r2SCAN gives Ti6N (P-31m, no. 162) an average volume per atom of 15.4 Å^3/atom.
r2SCAN gives W4Mo5 (I4/mmm, no. 139) a heat of formation of 0.00 eV per atom.
Meep, on r²SCAN predicts that Ru3ZnSi2 (P4/mmm, no. 123) has an image contrast of the mask's dense lines of 99.8 % and a mask's best-focus shift between two pitches of 9.2 nm.
r2SCAN predicts that RuSb12O20 (I23, no. 197) has a heat of formation of -1.25 eV per atom.